Q: What does transition-state theory on r2SCAN+rVV10 give for the reaction Si-CH3 + H2O → Si-OH + CH4 of one molecule with one Si-CH3 bond in hydrogenated a-SiCN containing 39 atom % H (Si$_{36}$N$_{22}$C$_{28}$H$_{54}$ supercell) (1.87 Å bond selected for a low-energy activated complex, first shell of 2 N and 2 C for the attacked Si, 3 H and 1 Si for the leaving C, Si–C–neighbor angles 109°, 110°, 114°) (remark: not checked against measurements; the glass is a bond-switching model; no tunnelling or back reaction)?
A: The log10(A/s⁻¹) at 25 °C (ZPE term included in A) is 13.7, the base-10 logarithm of the unimolecular rate constant in s⁻¹ for reaction of the pre-reactive complex at 400 °C is -1.7, the lg r at 400 °C (reaction frequency r per bond in s⁻¹, gas uptake equilibrated at 1 bar) is -4.6, the log10(A/s⁻¹) at 400 °C (ZPE term included in A) is 12.7, the base-10 logarithm of the unimolecular rate constant in s⁻¹ for reaction of the pre-reactive complex at 900 °C is 4.1 and the lg r at 900 °C (reaction frequency r per bond in s⁻¹, gas uptake equilibrated at 1 bar) is -0.2.

Q: What does harmonic transition-state theory on RPBE//rev-vdW-DF2 give for the reaction Al(N(CH3)2)2(Cp)* → Al(N(CH3)2)(Cp)* + N(CH3)2* on Al-terminated θ-CuAl2(001)?
A: The log₁₀ of the forward rate constant k$_f$ (s⁻¹) at 200 °C is 7.4, the log₁₀ of the forward rate constant k$_f$ (s⁻¹) at 300 °C is 8.5, the log₁₀ of the forward rate constant k$_f$ (s⁻¹) at 400 °C is 9.3, the lg(k$_{rev}$/s⁻¹) at 300 °C, site-normalised, unit coverages is 6.1 and the log10 of the reactive sticking probability at 300 °C is -4.0.

Task: estimate the r2SCAN result for ZrN (space group Fm-3m) (in shear on (111) along [11-2], other stresses relaxed) (remark: not checked against measurements; in r2SCAN an instability sets in before the peak).
Answer: critical engineering shear strain at the stress peak 45.5 %

Q: What does CCSD(T)//ωB97X-D3(BJ) give for the gas-phase dissociative electron attachment e⁻ + Zr(NH2)3 → Zr(NH2)2 + NH2⁻ (remark: not checked against measurements; a ground state's spin is unsure)?
A: The thermochemical onset at 0 K is 3.80 eV.

Task: estimate the r2SCAN+rVV10 result for the reaction SiH4(g) → SiH3* + H* (dissociative adsorption) at two neighbouring rebonded atoms at a step's foot (bare Si and bare Si) on clean Si(001)-2×1 with rebonded SB steps (4.73 nm² cell) (remark: a structure isn't fully relaxed; the steps were kept buckled, though a level form with spins is lower in some methods).
Answer: Si–Si distance for the bond formed in the reaction, in the product 2.34 Å and length of the newly formed H-Si bond in the product 1.49 Å

Task: estimate the transition-state theory on optB88-vdW//r2SCAN+rVV10 (no better than guessing on published processes) result for the initial uptake of MoO2Cl2 after the inhibitor 3-hexyne (100 Pa; a full layer wherever it stays) on adsorbate-free TiN(100) paired with non-crystalline HfO$_2$ bearing 6.7 OH per square nanometre (p$_{precursor}$ = 10 Pa) (remark: r2SCAN+rVV10 missed its lab check on sticking probabilities; first steps on ideal surfaces, not a film's selectivity; one patch of a glass that a learned potential made; this approach missed its lab check on selectivity; uptake on TiN(100) is rough).
Answer: log10(rate on TiN(100) / rate on HfO$_2$) at 250 °C 0.0 and log10(rate on TiN(100) / rate on HfO$_2$) at 400 °C 0.0

Task: estimate the PW6B95-D3(BJ)//ωB97X-D3(BJ) result for the gas-phase ligand exchange Ir(CH2CHCH2)(CO)3 + Si2H6 → IrH(CO)3 + CH2CHCH2SiH2SiH3 (remark: not checked against measurements).
Answer: enthalpy of reaction at 298 K 9.6 kJ/mol

Task: estimate the LAK on r2SCAN geometries result for InGaZnO4 (R3m) with Ti on 4% of the Ga sites (4.9×10²⁰ cm⁻³) (crystal with Ga and Zn in separate layers, periodic array of neutral dopants, at the undoped r2SCAN lattice, no spin-orbit coupling) (remark: not checked against measurements).
Answer: rms electron–defect scattering matrix element of the dopant multiplied by supercell volume Ω, for q = 0.50 Å⁻¹ at 0.80 eV from the conduction band edge 41 eV Å³

Q: What does LAK on r2SCAN geometries give for a Ga atom (bonded to 4 O; 3.58 Å from the defect) at an O vacancy holding one H (charge +1; as H on metal; the missing O was bonded to 1 In, 1 Ga and 2 Zn; nearest metals Zn at 2.1 Å, Ga at 2.1 Å, In at 2.1 Å, Zn at 2.3 Å and Zn at 3.3 Å) in amorphous form of InGaZnO$_4$ (remark: such values missed their lab check; a learned potential made the glass)?
A: The ⁷¹Ga QCC (C_Q) is 16.4 MHz.

Task: estimate the r2SCAN+rVV10 result for a single Pt adatom on a pseudomorphic Ag monolayer on Pt(111) (remark: this method missed its lab check on metal adatoms; the slab's magnetism may be an artefact; the added element's arrangement is assumed).
Answer: adatom adsorption energy, E$_{ads}$ = E(slab+atom) − E(slab) − E(atom) -4.025 eV

Q: What does RPBE//rev-vdW-DF2 give for the reaction Ir(cyclo[CCH2CH2CHCHCH2CH2CH])(Cp)* → Ir(Cp)* + cyclo[CCH2CH2CHCHCH2CH2CH]* on Ir(211) (remark: the barrier may be far too high, as the path may not begin at the reactant's lowest pose)?
A: The reaction barrier measured from the adsorbed reactant is 0.77 eV.

Task: estimate the ωB97M-V//r2SCAN+rVV10 result for the reaction SiF4(g) → SiF3* + F* (dissociative adsorption; SiF3 goes to the C atom and F to the Si atom) at an atom of a step's edge and a top atom bonded to it (bare C and bare Si) on otherwise H-covered 4H-SiC(0001) with bilayer steps (2.62 nm² cell) (remark: r2SCAN+rVV10 missed its lab check on barriers).
Answer: barrier height referenced to the adsorbed state 0.05 eV, ΔE$_{TS}$ with reactants at infinite separation as reference -0.36 eV, energy barrier of the reverse step 2.39 eV and overall reaction barrier, maximum energy rise from any state to a subsequent state 0.05 eV

Task: estimate the PBEsol ΔSCF on r2SCAN+rVV10 geometries result for a C atom (in C9H24HfN3; bonded to 3 H and C; one of 3 alike) of the adsorbed product of the step Hf(NEtMe)4 → Hf(NEtMe)3* + NEtMe* on clean ($\bar{1}$11)-oriented monoclinic ZrO$_2$ surface (adsorbed at a surface density of 0.75 × 10¹⁴ per cm²) (remark: its lab check passed, but had no case like this; the product may have lower forms).
Answer: C 1s XPS binding energy referred to the vacuum level of the surface before adsorption and calibrated to a single measured peak 289.97 eV

Q: What does HSE06 give for a cadmium-for-silicon substitution in quartz (silicon dioxide) (space group P3$_2$21) (remark: the host's gap may be too narrow)?
A: The double acceptor level (−/2−) above E$_v$ is 3.23 eV and the double acceptor level (−/2−) below E$_c$ is 4.60 eV.

Q: What does optB88-vdW//r2SCAN+rVV10 give for the reaction Ru(tmm)(CO)3 → C7H5O3Ru* + H* (by C-H scission; Ru(tmm)(CO)3 = tricarbonyl(trimethylenemethane)ruthenium) at a full inhibitor layer of ethanol (bound by EtOH → C2H5O* + ½ H2; 5.9 per nm²), less one molecule per cell, on Mo (110), bare (1.54 nm² periodic slab model) (remark: not checked against measurements; a lower path may exist; the inhibitors move aside, over an unknown barrier; the reference layer relaxed to a lower form; the top may be a constrained point on the way into the layer)?
A: The ΔE‡ relative to the separated reactants is 0.42 eV and the ΔE‡ shift of the TS level by the inhibitor (inhibited − uninhibited, best site on each) is 4.71 eV.

Task: estimate the r2SCAN+rVV10 result for P21/c-phase ZrO$_2$ with 3.12% of cation sites Gd, 3.12% of cation sites Sc and 1.56% of O sites vacant to compensate charge (zero pressure, one Zr$_{30}$GdScO$_{63}$ SQS).
Answer: density 5.817 g cm⁻³ and effective infrared-active mode frequency 345 cm^-1

Task: estimate the B2GP-PLYP-D3(BJ)//ωB97X-D3(BJ) result for the gas-phase dissociative electron attachment e⁻ + SnH3(NH2) → SnH3⁻ + NH2 (remark: not checked against measurements).
Answer: thermochemical onset at 0 K 1.29 eV

Task: estimate the binary-encounter-Bethe (BEB) theory on Hartree-Fock orbitals with an ωB97M-V threshold result for gaseous SnH3(NHMe) (name: trihydrido(methylamido)tin) (remark: not checked against measurements).
Answer: σ$_{ion}$ (total, electron impact, 10 eV) 0.216 Å², σ$_{ion}$ (total, electron impact, 12 eV) 0.547 Å², σ$_{ion}$ (total, electron impact, 15 eV) 1.79 Å², σ$_{ion}$ (total, electron impact, 20 eV) 4.22 Å², σ$_{ion}$ (total, electron impact, 30 eV) 7.58 Å² and σ$_{ion}$ (total, electron impact, 50 eV) 10.0 Å²

Q: What does CCSD(T)//PBE0-D3(BJ) give for the gas-phase reaction Si2H6 + NH3 → SiH2(SiH3)(NH2) + H2?
A: The reaction enthalpy at 298 K is -26.3 kJ/mol.

Q: What does B3LYP-D4/C-PCM give for the aqueous cleavage of the Si-O bond of Si(OH)3-OSi(OSiH3)3 (a cluster model of SiO2) by F⁻ (3 further explicit waters, etchant at 1 mol/L, associative path) (remark: this method missed its lab check)?
A: The free energy difference at 25 °C between the two points that fix the ωB97M-V barrier (upper minus lower) is 53.5 kJ/mol.

Q: What does DD-PBE0 on HSE06 geometries give for an iron interstitial in GaN (gallium(III) nitride) (charge +3, spin 5/2, about C3v symmetry, nucleus: N with 4 Ga at 1.96 to 2.02 Å, 2.53 Å from the atom with the most spin, mean of 3 alike)?
A: The isotropic part of the nitrogen-14 hyperfine tensor is 2.69 MHz, the dipolar hyperfine coupling T of ¹⁴N (A∥ = A$_{iso}$ + 2T) is 1.06 MHz, the ¹⁴N quadrupole coupling constant e²qQ/h is -0.82 MHz and the spin density integrated over the atom's Voronoi cell is 0.078 electrons.

Q: What does r2SCAN+rVV10 give for polar o-ZrO$_2$ with 6.25% of the cations replaced by Ge ((001) epitaxial film, -2% biaxial strain, alloy modeled by one Zr$_{30}$Ge$_2$O$_{64}$ SQS)?
A: The mean q$_B$(Ge) is 2.53 e, the mean q$_B$(Zr) is 2.69 e and the mean q$_B$(O) is -1.34 e.

Task: estimate the rev-vdW-DF2 result for the reaction 3 Ir(acac)3(g) + 5 SiH3CH3(g) → Ir3Si5(s) + 9 CH3CHCH2(g) + 9 CH2CO(g) + 1/4 C2H4(g) + 9/2 CO2(g) + 10 H2(g) (acac: acetylacetonate) (remark: this method missed its lab check, putting depositions too far uphill).
Answer: ZPE-uncorrected reaction energy (electronic energies only) 10.88 eV, reaction free energy at 200 °C with each gas at 1 bar -9.52 eV, reaction free energy at 300 °C with each gas at 1 bar -13.27 eV and reaction free energy at 400 °C with each gas at 1 bar -17.01 eV

Q: What does ωB97M-V/SMD//B3LYP-D4 give for aqueous Si–Br bond cleavage in SiH$_3$-Br by H2O with the assistance of HF (associative pathway, 3 additional explicit waters, etchant concentration 1 mol/L) (remark: this method missed its lab check; rough, as its top isn't a saddle)?
A: The ΔE‡_elec(gas) contribution to ΔG‡ (25 °C) is -81.9 kJ/mol, the solvation contribution to the Gibbs free energy of activation (implicit solvent, 25 °C) is 127.5 kJ/mol, the zero-point correction to the Gibbs free energy barrier at 25 °C is -8.7 kJ/mol, the thermal enthalpy contribution to ΔG‡ at 25 °C is -1.3 kJ/mol and the −TΔS‡ at 25 °C is 5.3 kJ/mol.

Task: estimate the LAK on r2SCAN geometries result for an O atom (bonded to 1 Ga and 2 Zn; 2.85 Å from the defect) at an O vacancy (charge +2; the missing O was bonded to 4 Zn; nearest metals Zn at 2.2 Å, Zn at 2.6 Å, Zn at 3.0 Å, Ga at 3.1 Å and Zn at 3.2 Å) in non-crystalline Ga-Zn oxide of metal composition Ga:Zn = 1:2 (remark: such values missed their lab check; a learned potential made the glass).
Answer: nuclear quadrupole coupling constant C_Q of ¹⁷O 4.71 MHz

Task: estimate the B2GP-PLYP-D3(BJ)//ωB97X-D3(BJ) result for the dissociation of an isolated MoClBr$_2$ molecule into MoBr$_2$ and Cl⁻ upon capture of a free electron (remark: not checked against measurements).
Answer: thermochemical onset at 0 K 0.47 eV

Q: What does ωB97M-V/SMD//B3LYP-D4 give for Ge–O bond cleavage in Ge(OH)$_3$-OGe(OH)$_3$ (GeO$_2$ cluster model) by acetic acid in aqueous solution (associative pathway, 3 additional explicit waters, etchant concentration 1 mol/L) (remark: this method missed its lab check)?
A: The E$_{elec}$(RC) rel. to isolated reactants is -65.4 kJ/mol, the relative electronic energy of TS1 (Ge–O bond forming, separated reactants = 0) is -33.3 kJ/mol, the ΔE$_{el}$ (separated reactants → INT1 adduct) is -54.8 kJ/mol, the second-step (H transfer) transition-state electronic energy relative to the reactants at infinite separation is -32.5 kJ/mol, the ΔE$_{elec}$ of INT2 (adduct) vs. separated reactants is -46.7 kJ/mol and the electronic energy of TS3 (Ge-O bond cleavage) relative to the separated reactants is -37.9 kJ/mol.

Task: estimate the RPBE//rev-vdW-DF2 result for the dissociation of adsorbed Mo(CO)6 into adsorbed Mo(CO)5 and CO on Si-terminated hexagonal MoSi2(10-11) (remark: this method puts whole depositions too far uphill; the surface itself rearranges).
Answer: surface reaction energy ΔE, each adsorbate in its own cell 0.26 eV

Q: What does HSE06 give for near-interfacial V_O in an amorphous Al$_2$O$_3$/InGaZn$_4$O$_7$ bilayer, both layers amorphous (d = 0.1 Å from interface 1 into a-Al$_2$O$_3$, first shell 2 Al / 2 Zn) (remark: one site in one model; one charge is only metastable; a nearby site is lower; a lower state of another sort isn't counted; not converged with the cell's size; a lower structure may be missing; this method missed its lab check)?
A: The Fermi level above the amorphous Al$_2$O$_3$ VBM at which charge states +2 and 0 have equal formation energy is 2.61 eV and the thermodynamic transition level (+2/0), energy below the conduction band minimum of amorphous Al$_2$O$_3$ is 2.82 eV.

Q: What does dielectric-dependent range-separated hybrid r2SCAN give for La on Mo's site in free-standing monolayer 2H-MoS2 (remark: such values missed their lab check)?
A: The donor level (+/0) above E$_v$ is 0.37 eV, the donor level (+/0) below E$_c$ is 2.38 eV, the defect level ε(+1/0) with respect to the vacuum level is -6.29 eV, the acceptor level (0/−) above E$_v$ is 1.40 eV, the acceptor level (0/−) below E$_c$ is 1.36 eV and the defect level ε(0/-1) with respect to the vacuum level is -5.26 eV.

Q: What does HSE06 give for F on O's site in amorphous In-Ga-Zn oxide (In:Ga:Zn = 2:1:1) (at an O site originally bonded to Ga at 1.83 Å, Ga at 1.84 Å, Zn at 2.03 Å) (remark: a learned potential made the glass; not checked against measurements; one site in one model; includes a lasting rearrangement of the glass)?
A: The transition level (+/−) below E$_c$ is -0.89 eV.

Task: estimate the HSE06 result for a gallium-for-magnesium substitution in MgO (magnesia) (remark: a lower state may be missing; the host's gap may be too narrow; this method missed its lab check).
Answer: transition level (+/−) above E$_v$ 5.68 eV and transition level (+/−) below E$_c$ 0.85 eV